Relaxed structures from a DFT study of interstitial C near the interface of SiO2 on Si(001) (model 2)

They can include metastable forms and reference structures, such as a clean host or a free molecule. Learned potentials proposed many of the starting structures, and made any amorphous part.

A periodic cell (CH6O84Si167, charge -1, net moment 1 μB), relaxed in r2SCAN:
258
Lattice="12.1738 0 0 0 12.1738 0 0.0833 -0.0539 29.9199" pbc="T T T"
H 12.107 8.175 0.048
Si 9.059 6.956 0.214
Si 7.02 10.75 0.538
Si 4.098 5.247 0.667
O 7.839 7.937 0.664
Si 0.928 0.411 0.815
O 8.594 5.577 0.925
H 3.518 1.235 1.109
Si 10.051 3.012 1.087
O 3.848 6.798 1.053
Si 11.155 7.758 1.092
O 2.037 11.424 1.137
Si 4.904 1.762 1.218
Si 0.015 4.101 1.215
Si 10.902 11.647 1.255
Si 7.304 8.845 1.943
O 2.977 9.101 1.877
Si 6.137 0.054 2.211
Si 8.724 4.593 2.231
Si 1.124 2.338 2.294
Si 4.728 3.76 2.37
Si 3.529 7.651 2.411
Si 9.909 1.153 2.475
Si 12.045 6.07 2.462
Si 10.982 9.659 2.462
Si 2.504 10.564 2.45
Si 6.73 4.276 3.535
Si 5.576 7.999 3.505
Si 7.919 0.664 3.633
Si 9.021 9.191 3.62
Si 4.343 11.495 3.613
Si 2.947 3.004 3.679
Si 1.786 6.677 3.702
Si 10.263 5.461 3.82
Si 0.626 10.224 3.821
Si 11.635 1.817 3.869
Si 6.119 6.128 4.901
Si 3.668 1.162 4.974
Si 7.299 2.48 4.99
Si 2.381 4.838 5.048
Si 9.627 7.352 5.044
Si 4.928 9.713 5.016
Si 8.479 10.997 5.017
Si 0.038 12.109 5.119
Si 10.961 3.658 5.157
Si 1.207 8.432 5.163
Si 5.478 1.828 6.349
Si 4.279 5.474 6.309
Si 1.88 0.564 6.411
Si 9.103 3.036 6.427
Si 7.847 6.709 6.41
Si 11.489 7.89 6.433
Si 3.087 9.095 6.397
Si 6.693 10.36 6.406
Si 10.328 11.541 6.396
Si 0.607 4.273 6.485
Si 6.084 0.011 7.742
Si 4.87 3.653 7.72
Si 3.66 7.271 7.736
Si 9.736 1.192 7.757
Si 1.242 2.399 7.768
Si 8.491 4.875 7.768
Si 12.13 6.091 7.817
Si 7.273 8.537 7.778
Si 10.926 9.733 7.78
Si 2.465 10.921 7.766
Si 7.922 0.577 9.104
Si 11.58 1.779 9.117
Si 3.054 3.031 9.122
Si 6.677 4.246 9.125
Si 1.819 6.716 9.123
Si 5.44 7.92 9.118
Si 9.107 9.129 9.139
Si 0.609 10.332 9.115
Si 4.266 11.579 9.114
Si 10.31 5.462 9.159
Si 3.647 1.196 10.508
Si 7.295 2.379 10.454
Si 10.941 3.597 10.465
Si 2.427 4.872 10.456
Si 6.069 6.103 10.458
Si 9.722 7.319 10.5
Si 1.208 8.536 10.51
Si 4.833 9.759 10.472
Si 8.528 10.958 10.512
Si 12.197 12.138 10.512
Si 5.492 1.78 11.845
Si 9.115 2.963 11.811
Si 0.595 4.243 11.796
Si 4.253 5.486 11.813
Si 7.875 6.743 11.823
Si 6.655 10.371 11.809
Si 1.841 0.554 11.913
Si 11.543 7.926 11.876
Si 3.021 9.19 11.871
Si 10.382 11.53 11.892
Si 4.917 3.647 13.136
Si 8.466 4.841 13.051
Si 3.647 7.334 13.142
Si 9.751 1.176 13.244
Si 1.252 2.449 13.168
Si 12.116 6.045 13.156
Si 7.282 8.607 13.183
Si 6.012 12.111 13.249
Si 10.982 9.728 13.328
Si 2.404 10.918 13.395
Si 10.212 5.452 14.431
Si 1.812 6.659 14.418
Si 11.622 1.875 14.547
Si 3.135 2.997 14.476
Si 6.728 4.277 14.5
Si 5.475 7.937 14.505
Si 7.873 0.494 14.55
Si 9.068 9.222 14.616
Si 0.582 10.269 14.844
Si 4.265 11.481 14.776
Si 2.712 4.928 15.674
Si 7.362 2.404 15.757
Si 6.344 6.196 15.824
Si 9.328 7.207 15.764
Si 10.841 3.682 15.857
Si 12.149 0.145 16.049
Si 3.667 1.272 15.98
Si 1.103 8.167 16.074
Si 4.812 9.527 16.13
Si 8.467 10.986 16.139
O 7.846 6.715 16.393
C 11.825 4.735 17.014
Si 4.3 5.971 17.065
Si 11.249 7.261 17.13
Si 10.071 0.28 17.247
Si 5.603 1.976 17.168
Si 9.233 2.573 17.158
Si 3.187 8.107 17.321
Si 1.784 0.963 17.359
Si 1.381 5.072 17.54
Si 6.733 9.943 17.519
O 10.966 5.671 17.602
O 5.579 3.372 18.018
O 6.039 0.844 18.244
H 2.181 12.001 18.235
O 11.299 8.075 18.533
Si 1.739 3.066 18.574
O 8.942 3.317 18.614
Si 4.446 4.294 18.731
O 3.04 8.493 18.919
Si 6.042 11.6 19.002
O 3.279 3.229 19.152
O 9.894 10.169 19.188
Si 7.273 8.418 19.352
Si 10.485 11.66 19.404
O 6.255 7.144 19.496
O 8.82 7.865 19.49
Si 10.235 8.652 19.579
O 4.56 11.355 19.627
O 0.713 2.957 19.844
O 12.064 11.668 19.839
O 5.027 4.892 20.122
Si 8.915 3.193 20.225
O 7.096 11.705 20.237
Si 2.97 8.286 20.519
O 7.935 1.979 20.644
H 7.019 9.239 20.559
O 9.674 0.056 20.694
O 10.413 2.884 20.742
Si 5.43 6.355 20.66
O 2.341 -0.018 20.798
O 8.322 4.489 21.013
O 4.085 7.202 21.017
O 1.467 7.899 20.981
O 11 8.68 20.994
Si 3.676 11.241 20.967
Si 8.141 0.436 21.062
Si 11.968 2.757 21.136
O 3.297 9.698 21.23
Si 0.76 12.09 21.152
O 0.179 1.302 21.74
Si 12.212 7.905 21.735
O 11.708 6.373 21.814
O 6.387 6.038 21.943
O 4.565 11.714 22.229
O 0.069 3.828 22.305
Si 7.386 4.804 22.31
O 0.648 10.967 22.288
H 7.931 0.238 22.5
O 6.589 3.454 22.756
Si 12.009 5.275 22.945
O 0.126 8.619 23.202
O 8.275 5.227 23.607
Si 12.226 10.201 23.557
O 4.983 1.583 23.741
O 1.173 5.759 23.696
Si 4.606 0.019 23.761
O 10.713 10.74 23.79
Si 6.127 2.655 24.084
O 10.844 5.316 24.052
O 3.15 11.935 24.425
Si 9.452 4.791 24.631
O 5.711 11.407 24.631
O 9.581 3.176 24.739
O 7.35 1.862 24.81
O 8.207 10.644 24.77
O 6.326 8.882 24.948
O 0.968 10.504 24.87
O 3.245 5.208 25.02
O 5.614 6.351 24.954
Si 9.729 11.095 25.021
O 5.5 3.735 25.103
O 9.675 0.536 25.233
Si 1.659 5.393 25.176
Si 6.727 10.396 25.345
Si 8.847 1.917 25.435
Si 4.753 5.094 25.502
Si 2.392 10.987 25.483
O 0.983 3.968 25.604
Si 6.052 7.602 25.876
O 3.32 9.714 25.866
O 9.218 5.451 26.097
O 1.279 6.614 26.179
O 10.302 10.177 26.222
O 2.916 2.446 26.572
O 7.384 7.245 26.72
O 0.455 1.549 26.811
Si 1.38 2.905 26.767
O 4.859 7.912 26.923
O 2.155 11.749 26.888
O 8.763 2.229 27.018
O 6.672 10.538 26.978
O 4.737 5.167 27.12
H 3.63 2.663 27.182
Si 8.282 6.026 27.282
Si 3.731 9.002 27.27
O 12.016 8.498 27.485
Si 1.092 7.427 27.57
Si 11.126 9.871 27.566
Si 0.904 0.226 27.668
O 7.309 4.817 27.773
O 12.006 11.205 27.848
O 2.424 8.298 27.908
O 5.432 2.921 28.081
O 1.13 3.689 28.143
Si 5.772 4.513 28.158
O 5.501 0.297 28.26
O 4.412 10.058 28.308
Si 5.83 10.869 28.353
O 9.279 0.151 28.489
Si 8.871 1.72 28.531
O 9.151 6.602 28.526
O 0.923 6.279 28.719
O 10.002 9.784 28.757
Si 5.859 1.675 29.042
O 1.268 0.743 29.163
O 7.454 1.819 29.296
Si 1.305 4.788 29.293
O 9.873 2.649 29.393
O 5.488 5.129 29.616
Si 9.388 11.092 29.579
O 2.878 4.717 29.741

A periodic cell (CH6O84Si167), relaxed in r2SCAN:
258
Lattice="12.1738 0 0 0 12.1738 0 0.0833 -0.0539 29.9199" pbc="T T T"
H 12.134 8.193 0.057
Si 9.069 6.946 0.188
Si 7.023 10.744 0.548
Si 4.127 5.261 0.665
O 7.856 7.923 0.672
Si 0.937 0.408 0.826
O 8.625 5.563 0.904
H 3.529 1.237 1.131
Si 10.067 3.008 1.1
O 3.911 6.814 1.063
Si 11.168 7.757 1.081
Si 4.916 1.763 1.222
Si 0.031 4.095 1.22
O 2.05 11.425 1.15
Si 10.912 11.642 1.266
Si 7.327 8.84 1.947
O 3.003 9.107 1.889
Si 6.151 0.056 2.22
Si 8.745 4.6 2.228
Si 1.141 2.337 2.304
Si 4.748 3.766 2.368
Si 3.561 7.658 2.419
Si 9.928 1.15 2.49
Si 12.066 6.073 2.457
Si 11.003 9.652 2.468
Si 2.522 10.568 2.462
Si 6.75 4.284 3.532
Si 5.601 8.011 3.521
Si 7.936 0.665 3.642
Si 9.042 9.192 3.627
Si 4.36 11.503 3.627
Si 2.968 3.012 3.682
Si 1.809 6.681 3.701
Si 10.285 5.469 3.817
Si 0.646 10.222 3.836
Si 11.655 1.814 3.882
Si 6.144 6.133 4.903
Si 3.687 1.173 4.985
Si 7.32 2.489 4.989
Si 4.951 9.724 5.033
Si 8.502 10.998 5.027
Si 2.404 4.846 5.053
Si 9.655 7.356 5.051
Si 0.059 12.108 5.138
Si 10.981 3.663 5.156
Si 1.241 8.431 5.178
Si 4.305 5.488 6.312
Si 1.904 0.568 6.429
Si 5.5 1.844 6.353
Si 9.123 3.042 6.427
Si 7.874 6.709 6.41
Si 11.518 7.892 6.442
Si 3.119 9.098 6.425
Si 6.718 10.368 6.422
Si 10.345 11.544 6.415
Si 0.627 4.276 6.485
Si 6.111 0.032 7.745
Si 4.899 3.674 7.722
Si 9.751 1.205 7.769
Si 1.261 2.409 7.778
Si 8.517 4.879 7.771
Si 12.156 6.089 7.824
Si 3.705 7.272 7.765
Si 7.3 8.533 7.781
Si 10.953 9.733 7.795
Si 2.492 10.928 7.795
Si 7.934 0.601 9.123
Si 11.594 1.793 9.128
Si 3.082 3.056 9.116
Si 6.707 4.259 9.135
Si 1.847 6.715 9.126
Si 9.127 9.119 9.143
Si 0.625 10.345 9.142
Si 4.31 11.593 9.128
Si 10.334 5.46 9.166
Si 5.498 7.909 9.156
Si 12.195 -0.014 10.535
Si 3.679 1.231 10.498
Si 7.309 2.41 10.483
Si 10.958 3.605 10.489
Si 2.456 4.882 10.471
Si 6.143 6.091 10.519
Si 9.743 7.308 10.509
Si 1.232 8.528 10.511
Si 4.901 9.77 10.481
Si 8.545 10.958 10.492
Si 9.134 2.965 11.848
Si 0.619 4.261 11.811
Si 4.289 5.489 11.831
Si 3.064 9.207 11.829
Si 6.727 10.361 11.843
Si 1.865 0.62 11.883
Si 5.5 1.812 11.872
Si 7.969 6.695 11.916
Si 11.558 7.922 11.874
Si 10.354 11.533 11.898
Si 3.734 7.381 13.116
Si 1.229 2.469 13.196
Si 4.909 3.665 13.202
Si 8.597 4.797 13.203
Si 12.147 6.062 13.175
Si 7.403 8.6 13.23
Si 6.049 12.127 13.24
Si 9.688 1.153 13.268
Si 10.99 9.728 13.301
Si 2.436 10.969 13.292
Si 1.839 6.822 14.346
Si 11.564 1.831 14.514
Si 3.078 3.057 14.548
Si 5.562 7.978 14.514
Si 6.753 4.275 14.558
Si 10.4 5.337 14.626
Si 7.813 0.53 14.652
Si 9.187 9.16 14.719
Si 0.603 10.408 14.696
Si 4.271 11.488 14.681
Si 2.759 5.132 15.612
Si 6.469 6.244 15.827
Si 3.585 1.19 15.922
Si 7.202 2.435 15.931
Si 9.529 7.107 15.89
Si 1.228 8.478 15.91
Si 12.079 0.12 16.014
Si 10.972 3.481 16.065
Si 4.892 9.615 16.09
Si 8.482 10.963 16.169
O 7.976 6.68 16.451
Si 4.362 6.167 16.984
Si 11.625 7.484 17.142
Si 9.158 2.554 17.195
Si 10.041 0.259 17.288
Si 1.821 0.518 17.316
Si 5.323 1.951 17.267
C 0.096 3.568 17.316
Si 1.198 4.936 17.282
Si 3.249 8.31 17.258
Si 6.744 9.972 17.551
O 0.437 6.299 17.745
H 2.225 11.379 17.889
O 4.635 3.162 18.138
O 5.929 0.907 18.355
O 11.255 8.33 18.469
O 1.659 1.544 18.617
O 8.893 3.373 18.619
Si 3.942 4.543 18.59
O 2.215 4.291 18.668
Si 0.881 2.967 18.772
O 3.022 8.569 18.872
Si 6.05 11.623 19.048
Si 7.194 8.325 19.34
O 9.696 10.218 19.303
O 8.77 7.826 19.407
O 6.188 7.021 19.478
Si 10.451 11.647 19.453
Si 10.136 8.698 19.552
O 4.593 11.263 19.666
O 12.039 11.55 19.851
O 4.565 4.921 20.038
Si 8.894 3.241 20.229
O 7.132 11.729 20.256
Si 2.898 8.334 20.473
O 7.946 2.006 20.645
Si 5.25 6.287 20.611
H 6.937 9.119 20.566
O 9.71 0.14 20.737
O 10.418 3.004 20.707
O 1.374 7.941 20.843
O 2.358 12.116 20.753
Si 12.021 2.881 20.918
O 8.254 4.516 21.005
O 3.999 7.249 20.98
O 10.894 8.668 20.968
Si 3.676 11.211 20.99
Si 8.161 0.474 21.094
Si 0.777 12.115 21.089
O 3.225 9.693 21.263
O 0.268 1.42 21.48
Si 12.157 7.953 21.677
O 11.683 6.42 21.791
O 6.174 5.859 21.876
O 0.214 3.926 22.096
O 4.558 11.688 22.248
Si 7.295 4.754 22.304
O 0.618 11.154 22.358
H 7.935 0.282 22.529
O 6.598 3.36 22.765
Si 12.001 5.281 22.874
O 0.142 8.709 23.107
O 8.174 5.253 23.58
Si 12.209 10.268 23.552
O 1.1 5.782 23.714
Si 4.575 -0.004 23.784
O 4.924 1.566 23.753
O 10.679 10.745 23.796
O 10.771 5.188 23.9
Si 6.079 2.618 24.111
O 3.116 11.901 24.425
Si 9.379 4.777 24.569
O 9.451 3.162 24.698
O 5.686 11.406 24.657
O 8.18 10.623 24.776
O 7.264 1.817 24.889
O 5.562 6.356 24.948
O 6.281 8.881 24.947
O 0.933 10.497 24.889
O 3.193 5.219 25.014
Si 9.697 11.09 25.033
O 5.449 3.747 25.066
O 9.624 0.532 25.238
Si 1.607 5.403 25.184
Si 6.702 10.384 25.36
Si 8.784 1.903 25.455
Si 4.703 5.097 25.493
Si 2.362 10.971 25.502
O 0.93 3.979 25.613
Si 6.02 7.598 25.875
O 3.286 9.699 25.89
O 9.211 5.47 26.032
O 1.242 6.626 26.187
O 10.282 10.182 26.234
O 2.904 2.465 26.491
O 7.369 7.241 26.69
O 0.442 1.558 26.828
Si 1.372 2.909 26.756
O 4.844 7.904 26.942
O 2.139 11.755 26.896
O 8.772 2.239 27.033
O 6.66 10.519 26.992
H 3.612 2.601 27.13
O 4.707 5.151 27.111
Si 8.275 6.023 27.239
Si 3.714 8.992 27.293
O 12.001 8.505 27.498
Si 1.071 7.428 27.586
Si 11.111 9.876 27.575
Si 0.89 0.231 27.68
O 7.297 4.809 27.715
O 2.409 8.285 27.934
O 11.99 11.212 27.856
O 5.435 2.908 28.066
O 1.194 3.684 28.147
Si 5.767 4.503 28.131
O 5.503 0.287 28.271
O 4.4 10.052 28.324
Si 5.821 10.858 28.367
O 9.279 0.152 28.503
Si 8.875 1.722 28.544
O 9.136 6.591 28.497
O 0.898 6.268 28.723
O 9.993 9.784 28.771
Si 5.862 1.672 29.041
O 1.268 0.741 29.174
O 7.454 1.822 29.303
Si 1.318 4.787 29.299
O 9.879 2.647 29.409
O 5.501 5.12 29.594
Si 9.386 11.094 29.593
O 2.884 4.756 29.767

A periodic cell (CH6O84Si167), relaxed in r2SCAN:
258
Lattice="12.1738 0 0 0 12.1738 0 0.0833 -0.0539 29.9199" pbc="T T T"
H 12.127 8.184 0.059
Si 9.075 6.953 0.211
Si 7.026 10.746 0.533
Si 4.102 5.244 0.667
O 7.854 7.934 0.661
Si 0.931 0.405 0.815
O 8.608 5.578 0.927
H 3.521 1.229 1.12
Si 10.06 3.009 1.089
O 3.846 6.793 1.056
Si 11.168 7.758 1.094
O 2.042 11.42 1.142
Si 4.906 1.757 1.22
Si 0.024 4.098 1.219
Si 10.907 11.641 1.257
Si 7.313 8.843 1.935
O 2.981 9.097 1.885
Si 6.144 0.05 2.208
Si 8.733 4.591 2.23
Si 1.131 2.333 2.295
Si 4.732 3.756 2.37
Si 3.534 7.647 2.413
Si 9.918 1.149 2.478
Si 12.053 6.067 2.465
Si 10.992 9.655 2.467
Si 2.51 10.562 2.454
Si 6.736 4.272 3.531
Si 5.585 7.997 3.501
Si 7.926 0.66 3.631
Si 9.028 9.187 3.618
Si 4.351 11.494 3.612
Si 2.953 3.002 3.679
Si 1.793 6.675 3.706
Si 10.271 5.458 3.82
Si 0.634 10.222 3.828
Si 11.643 1.811 3.871
Si 6.127 6.125 4.894
Si 3.675 1.161 4.972
Si 7.305 2.477 4.985
Si 9.635 7.35 5.043
Si 4.935 9.71 5.012
Si 8.487 10.993 5.014
Si 2.389 4.836 5.05
Si 0.044 12.107 5.126
Si 10.97 3.654 5.155
Si 1.218 8.429 5.168
Si 5.485 1.828 6.346
Si 4.289 5.477 6.306
Si 1.89 0.563 6.413
Si 9.109 3.033 6.421
Si 7.853 6.703 6.403
Si 11.497 7.886 6.432
Si 3.1 9.092 6.402
Si 6.7 10.358 6.401
Si 10.331 11.539 6.4
Si 0.614 4.269 6.484
Si 6.091 0.01 7.735
Si 4.881 3.657 7.713
Si 3.677 7.269 7.744
Si 9.735 1.192 7.757
Si 1.249 2.398 7.768
Si 8.499 4.871 7.761
Si 12.14 6.087 7.816
Si 7.276 8.531 7.767
Si 10.934 9.728 7.779
Si 2.478 10.92 7.769
Si 7.917 0.583 9.107
Si 11.582 1.776 9.112
Si 3.067 3.037 9.112
Si 6.688 4.245 9.122
Si 1.831 6.712 9.12
Si 5.461 7.915 9.13
Si 9.106 9.122 9.124
Si 0.618 10.333 9.111
Si 4.284 11.575 9.115
Si 10.316 5.459 9.153
Si 3.665 1.206 10.492
Si 7.288 2.386 10.465
Si 10.942 3.594 10.46
Si 2.441 4.871 10.455
Si 6.1 6.095 10.471
Si 9.722 7.316 10.486
Si 1.222 8.535 10.502
Si 4.859 9.759 10.481
Si 8.526 10.95 10.49
Si 12.195 12.136 10.508
Si 9.118 2.953 11.812
Si 0.601 4.24 11.784
Si 4.276 5.477 11.812
Si 7.908 6.729 11.849
Si 11.54 7.939 11.847
Si 6.684 10.374 11.825
Si 1.857 0.57 11.875
Si 5.483 1.79 11.868
Si 3.039 9.187 11.864
Si 10.365 11.511 11.872
Si 8.5 4.818 13.085
Si 12.119 6.064 13.113
Si 3.691 7.332 13.131
Si 9.722 1.141 13.225
Si 1.247 2.44 13.15
Si 4.901 3.655 13.178
Si 7.329 8.608 13.197
Si 10.976 9.724 13.316
Si 2.431 10.949 13.346
Si 6.037 12.125 13.262
Si 1.802 6.719 14.353
Si 11.603 1.809 14.484
Si 3.081 3.036 14.511
Si 6.743 4.263 14.524
Si 10.274 5.422 14.453
Si 5.51 7.962 14.509
Si 7.874 0.516 14.599
Si 9.103 9.191 14.67
Si 4.272 11.499 14.748
Si 0.596 10.354 14.759
Si 2.539 4.986 15.692
Si 7.41 2.443 15.848
Si 10.976 3.631 15.81
Si 6.349 6.2 15.804
Si 9.373 7.132 15.789
Si 1.18 8.337 15.924
Si 12.149 0.137 16.041
Si 3.675 1.275 15.967
Si 4.859 9.57 16.122
Si 8.48 10.985 16.166
O 7.868 6.663 16.409
Si 0.668 4.402 16.999
Si 4.223 6.021 17.034
Si 11.41 7.472 17.035
Si 5.579 1.986 17.196
Si 9.353 2.603 17.198
Si 10.1 0.254 17.285
Si 3.208 8.211 17.287
Si 1.831 0.818 17.365
Si 6.747 9.954 17.558
C 12.04 5.891 17.952
O 5.344 3.337 18.078
O 6.034 0.842 18.246
O 11.222 8.559 18.238
H 2.206 11.802 18.173
Si 1.508 2.886 18.524
O 9.12 3.396 18.639
Si 4.278 4.383 18.706
O 2.974 8.507 18.889
O 2.921 3.546 19.037
Si 6.027 11.613 19.038
O 11.885 5.878 19.161
O 8.886 7.823 19.328
Si 7.326 8.362 19.326
O 9.699 10.245 19.433
O 6.306 7.087 19.483
Si 10.229 8.73 19.488
Si 10.419 11.694 19.489
O 4.526 11.381 19.621
O 0.497 2.828 19.786
O 12.002 11.668 19.901
O 4.876 4.938 20.103
Si 8.901 3.258 20.244
O 7.058 11.743 20.287
O 7.848 2.06 20.509
Si 2.949 8.316 20.502
Si 5.411 6.363 20.648
H 7.137 9.164 20.556
O 9.631 0.231 20.714
O 2.299 0.044 20.769
O 11.072 8.608 20.841
O 10.319 2.94 20.944
O 8.255 4.552 20.98
O 4.128 7.301 20.979
O 1.489 7.82 20.978
Si 3.623 11.283 20.956
Si 8.077 0.556 21.055
Si 11.898 2.751 21.196
O 3.203 9.747 21.189
Si 0.73 12.112 21.189
Si 12.213 7.866 21.701
O 0.131 1.306 21.802
O 6.319 6.007 21.95
O 11.662 6.371 21.881
O 4.514 11.732 22.218
O 0.165 3.851 22.274
Si 7.365 4.813 22.322
O 0.687 10.989 22.321
H 7.866 0.443 22.5
O 6.622 3.435 22.777
Si 12.029 5.264 22.972
O 0.1 8.632 23.14
O 8.289 5.252 23.585
Si 12.23 10.195 23.559
O 4.968 1.581 23.735
O 1.183 5.772 23.719
Si 4.587 0.017 23.76
O 10.721 10.748 23.788
Si 6.122 2.637 24.1
O 10.865 5.231 24.076
O 3.139 11.925 24.434
Si 9.441 4.775 24.629
O 5.707 11.39 24.592
O 9.518 3.159 24.727
O 7.317 1.819 24.842
O 8.207 10.64 24.751
O 6.331 8.875 24.946
O 0.972 10.457 24.878
O 3.264 5.221 25.024
O 5.644 6.341 24.966
Si 9.729 11.087 25.02
O 5.5 3.73 25.105
O 9.666 0.527 25.245
Si 1.677 5.393 25.192
Si 6.726 10.394 25.328
Si 8.822 1.897 25.449
Si 4.768 5.094 25.511
Si 2.39 10.964 25.491
O 1.016 3.959 25.606
Si 6.068 7.601 25.885
O 3.333 9.702 25.869
O 9.213 5.447 26.087
O 1.291 6.607 26.2
O 10.3 10.161 26.217
O 2.928 2.419 26.613
O 7.401 7.256 26.732
O 0.464 1.545 26.81
Si 1.393 2.897 26.777
O 4.871 7.904 26.929
O 2.148 11.726 26.893
O 8.756 2.224 27.029
O 6.67 10.552 26.959
O 4.746 5.162 27.128
H 3.646 2.683 27.198
Si 8.294 6.029 27.283
Si 3.742 8.994 27.276
O 12.024 8.497 27.492
Si 1.101 7.427 27.585
Si 11.126 9.865 27.564
Si 0.903 0.219 27.668
O 7.32 4.823 27.781
O 11.994 11.207 27.844
O 2.434 8.297 27.92
O 5.449 2.923 28.089
O 1.125 3.692 28.144
Si 5.786 4.515 28.167
O 5.507 0.298 28.262
O 4.424 10.054 28.309
Si 5.837 10.871 28.343
O 9.284 0.146 28.495
Si 8.874 1.714 28.54
O 9.173 6.596 28.525
O 0.93 6.282 28.738
O 10.004 9.777 28.757
Si 5.867 1.673 29.046
O 1.268 0.735 29.165
O 7.46 1.809 29.314
Si 1.311 4.786 29.297
O 9.879 2.644 29.399
O 5.497 5.129 29.625
Si 9.394 11.085 29.58
O 2.886 4.707 29.741
